Calculated properties

Crystal, System, Theory, Remark, A_iso(¹⁷O) [MHz], Oxygen-17 principal hyperfine parameter A of smallest magnitude [MHz], Intermediate-magnitude principal component of the oxygen-17 hyperfine interaction [MHz], Principal value of A(¹⁷O) with the largest magnitude [MHz]
amorphous Ga-Zn oxide (Ga:Zn = 2:1), "O atom (neighbours Ga at 1.84 Å (which has 4 O), Ga at 1.89 Å (3 O), Ga at 2.06 Å (5 O); 2.91 Å from the defect) at an O vacancy (charge +1; the missing O was bonded to 2 Ga and 1 Zn; nearest metals Zn at 1.6 Å, Ga at 1.7 Å, Ga at 2.7 Å, Ga at 3.2 Å and Ga at 3.5 Å)", r²SCAN, not checked against measurements; a learned potential made the glass; this form is never the stable one in HSE06, -28.9, -10.8, -11.4, -64.6